{"compound": "ZnGeCl6", "system": "ultrathin sheet", "method": "HSE06@PBE", "CBM depth below vacuum [eV]": 4.66}
{"compound": "Zr3TiS8", "system": "ultrathin sheet, on the lattice of HfZr3S8", "method": "HSE06", "VBM depth below vacuum [eV]": 6.98}
{"compound": "WNbMo2", "space_group": "C2/m", "method": "PET-OMat-S (machine-learned potential)", "bulk modulus B0 [GPa]": 243}
{"compound": "HfPtS4", "space_group": "P2/m", "method": "PET-MAD-S 1.6+D3(BJ) (machine-learned potential)", "volume per atom [Å3/atom]": 20.5}
{"compound": "orthorhombic AsTaF8", "space_group": "Cmmm, orthorhombic", "system": "at 2 GPa", "method": "PET-OMat-S+D3(BJ) (machine-learned potential)", "volume per atom [Å3/atom]": 13.6}
{"compound": "rhombohedral LiAgNb2O6", "space_group": "R3, rhombohedral", "system": "+3.6% biaxial strain in the (0001) plane", "method": "PBE", "out-of-plane strain ε⊥ for the (0001) orientation [%]": -2.822}
{"compound": "rhombohedral In2CTe", "space_group": "R-3m, rhombohedral", "system": "at 0.5 GPa", "method": "PBE", "volume per atom [Å3/atom]": 20.8}
{"compound": "tetragonal BaAuTeF", "space_group": "P4/nmm, tetragonal", "method": "r2SCAN", "remark": "doubtful: it includes the strain energy of another functional's geometry", "formation enthalpy [eV per atom]": -2.05}